orthorhombic MgHg4STe4 in #44; DFT (PBEsol); cell volume per atom: 32.0 A^3/atom
monoclinic ordered BaSb0.5As0.5 in #8; r2SCAN meta-GGA; cell volume per atom: 37.1 A^3/atom
tetragonal W4Pt4AgAu3 in #107; PET-MAD-S 1.6 (machine-learned potential); cell volume per atom: 16.2 A^3/atom
monoclinic Au2AgPd7Sn2 in #8; DFT (PBEsol); cell volume per atom: 16.0 A^3/atom
monoclinic Na2Li2IrO4 in #12; r2SCAN meta-GGA; cell volume per atom: 11.1 A^3/atom
orthorhombic CaSnZn2O4 in #25; HSE06 hybrid DFT; cell volume per atom: 16.2 A^3/atom
monoclinic CoNi in #12; DFT (PBEsol); cell volume per atom: 10.4 A^3/atom
CdZnSSe in Pmn21; r2SCAN+D4; cell volume per atom: 23.7 A^3/atom
Ti12ZnSn3 in Im-3m; r2SCAN meta-GGA; cell volume per atom: 17.4 A^3/atom
monoclinic Ta4CN in #12; r2SCAN+D3(BJ); cell volume per atom: 13.4 A^3/atom
orthorhombic MgZrSc5Sn in #38; HISS; cell volume per atom: 23.5 A^3/atom
trigonal YGaN2 in #152; r2SCAN meta-GGA; cell volume per atom: 13.8 A^3/atom
monoclinic RbKSe5 in #8; r2SCAN meta-GGA; cell volume per atom: 30.5 A^3/atom
rhombohedral CoCu in #166; r2SCAN meta-GGA; cell volume per atom: 11.1 A^3/atom
LiTiAlGa in Pmm2; MACE-MPA-0 (machine-learned potential); cell volume per atom: 15.2 A^3/atom
monoclinic SrCaAu2In2 in #12; MACE-MPA-0 (machine-learned potential); cell volume per atom: 26.5 A^3/atom